formula; symmetry; case; method; remark; result
Ba2Cd2AsSbF2; No. 99; -; DFT-PBEsol; -; formation energy -1.9 eV/atom
AsOF; No. 9; +3% biaxial strain in the (100) plane, other dimensions held; rVV10; -; computed band gap 3.9 eV
MnTe; F-43m; +1.5% biaxial strain in the (111) plane, other dimensions held; DFT-PBEsol; -; "mean distance to the nearest neighbour 2.726 Å; shortest distance from Te to its first shell of neighbours 2.726 Å; longest distance from Te to its first shell of neighbours 2.731 Å"
TaSn3Se8; P-3m1; -; r²SCAN+rVV10; doubtful: it includes the strain energy of another functional's geometry; formation energy -0.5 eV/atom
MgZnC2N4; No. 166; -; DD-r²SCANH; -; computed band gap 5.2 eV
InGa3P2Sb2; No. 35; +3% uniaxial strain along [100], other dimensions held; B3PW91; -; computed smallest direct gap 0.786 eV
KNiRhCl6; No. 162; -; r²SCAN+rVV10; -; "lattice constant a 6.176 Å; lattice constant c 13.41 Å; density 3.098 g/cm³; mean distance to the nearest neighbour 2.428 Å"
Y4N2STeSe; No. 2; P-1 order with 80% unlike pairs; DFT-PBEsol; -; volume 22 Å³/atom
Au5Co; No. 65; no spin; DFT (LDA); doubtful: it includes the strain energy of another functional's geometry; energy relative to the ferromagnetic start 152.7 meV per Co atom
Zr3Rh2Pt; No. 123; -; r²SCAN+SOC; doubtful; density of states within about 0.2 eV of the Fermi level 0.980 states/eV per atom
Mo2S3; P21/m; +1.5% uniaxial strain along [010], other dimensions held; DFT-PBEsol; -; "density of states within about 0.2 eV of the Fermi level 0.436 states/eV per atom; energy relative to the unstrained cell 2.609 meV/atom; uniaxial stress, positive in tension 3.686 GPa"
ScTaO4; No. 4; +1.5% shear strain between [100] and [010]; DFT-PBEsol; -; computed smallest direct gap 3.198 eV
Fe2RuAl3; No. 123; -; DFT-PBEsol; doubtful: it relaxed to a cell whose proportions differ from the given one's by over 8%; magnetic moment 0.3 μB/atom
Ti6AuIn; No. 200; at 1.5 GPa; DFT-r2SCAN; -; computed band gap 0.0 eV
Ba2GaSnAs; No. 11; -; ωB97X; -; computed band gap 4.2 eV
ZrSn2Te6; No. 164; -; DFT (LDA); doubtful: it includes the strain energy of another functional's geometry; formation energy -0.3 eV/atom